Task: estimate the GGA-PBEsol result for Ba2Cl2F4I2PbSr [Pm, #6].
Answer: B_0 31 GPa

Q: What does SevenNet-0 (machine-learned potential) give for CoNi2Al2 [Imm2] (remark: doubtful: it relaxed to a cell whose proportions differ from the given one's by over 8%)?
A: The B_0 is 179 GPa.

Q: What does GFN1-xTB (tight binding) give for S8TaW3 [P-6m2, #187]?
A: The B_0 is 62 GPa.

Task: estimate the PET-MAD-S 1.6 (machine-learned potential) result for Ge5STe4 [Cm, #8].
Answer: B_0 30 GPa

Q: What does PET-OMat-S (machine-learned potential) give for Al2GaIn2N6Sc [Cm, #8]?
A: The B_0 is 148 GPa.

Task: estimate the PET-OMAD-S+D3(BJ) (machine-learned potential) result for CdLi4P4Zn3 [P-43m, #215].
Answer: B_0 75 GPa

Q: What does GGA-PBEsol give for AgRh3 [Pm-3m, #221]?
A: The B_0 is 236 GPa.

Q: What does CHGNet 0.3.0 (machine-learned potential) give for Ca3CoTiO6 [R-3c]?
A: The B_0 is 103 GPa.

Q: What does GGA-PBEsol give for Na5LiC6 [Imm2]?
A: The B_0 is 32 GPa.

Q: What does MACE-MPA-0+D3(BJ) (machine-learned potential) give for Cl2P2TiZr [Pm, #6]?
A: The B_0 is 25 GPa.

Q: What does Stillinger-Weber (force field) give for Cd5S2Se2Te [I-4m2, #119]?
A: The B_0 is 53 GPa.

Q: What does PET-OMat-S (machine-learned potential) give for Pb4PtRh [I422, #97]?
A: The B_0 is 75 GPa.

Task: estimate the rev-vdW-DF2 result for Se4SnTi [C2/m, #12].
Answer: B_0 35 GPa

Q: What does PET-MAD-S 1.6 (machine-learned potential) give for CdPbSSe [R3m, #160]?
A: The B_0 is 38 GPa.

Task: estimate the SevenNet-0 (machine-learned potential) result for Al3InO6 [Pc, #7].
Answer: B_0 195 GPa

Task: estimate the GGA-PBEsol result for FeNi3Pt2 [P4/mmm, #123] (remark: doubtful).
Answer: B_0 237 GPa

Task: estimate the GGA-PBE result for Cl4H8Li3NaO4 [C2/m, #12].
Answer: B_0 24 GPa

Task: estimate the PET-OMat-S (machine-learned potential) result for RuFe2 [Fmmm].
Answer: B_0 169 GPa

Task: estimate the SevenNet-0 (machine-learned potential) result for Ti7Nb3Si6 [P-62m].
Answer: B_0 146 GPa

Q: What does r²SCAN give for Al3GaN4 [P-43m, #215]?
A: The B_0 is 206 GPa.

Q: What does PET-OMat-S+D3(BJ) (machine-learned potential) give for Pt2S7SeSn2 [Cm, #8]?
A: The B_0 is 38 GPa.

Task: estimate the GGA-PBEsol result for SeTe2Zn3 [Cm, #8].
Answer: B_0 54 GPa

Task: estimate the MACE-MPA-0 (machine-learned potential) result for Ga5InP6 [Cm, #8].
Answer: B_0 78 GPa

Task: estimate the PET-OMAD-S (machine-learned potential) result for CsCl-type AgLi.
Answer: B_0 48 GPa